{"compound": "TaNiCo2Cu2", "space_group": "Imm2", "method": "PBEsol+SOC", "calculated band gap [eV]": 0.00}
{"compound": "Ir4Ru", "space_group": "I4/m", "method": "AM05", "electronic density of states near the Fermi level (within about 0.4 eV) [states/eV per atom]": 0.897}
{"compound": "BeCN2", "space_group": "I-4m2", "system": "+2% uniaxial strain along [001]", "method": "hybrid DFT (HSE06)", "calculated direct band gap [eV]": 5.251}
{"compound": "Nb2MoZn", "space_group": "P4/mmm", "system": "-0.75% uniaxial strain along [110]", "method": "DFT (r2SCAN)", "remark": "doubtful", "avg. Fermi velocity v_F [10⁵ m/s]": 4.174}
{"compound": "Hf2VS2Se4", "space_group": "P3m1", "method": "PBEsol+DMFT", "largest long-lived d-shell local moment in the paramagnetic state [μ_B]": 1.149, "largest instantaneous d-electron local moment [μ_B]": 2.014, "quasiparticle mass enhancement 1/Z": 2.072}
{"compound": "Al3N2P", "space_group": "P3m1", "system": "+4.5% shear strain between [0001] and [11-20]", "method": "DFT (PBEsol)", "lowest zone-centre optic mode frequency (negative when imaginary) [cm-1]": 58.58}
{"compound": "KBaP", "space_group": "F-43m", "method": "hybrid DFT (HSE06)", "lowest zone-centre optic mode frequency (negative when imaginary) [cm-1]": 117.3}
{"compound": "Ti3Zn2Al", "space_group": "P2/m", "method": "WC", "calculated band gap [eV]": 0.00}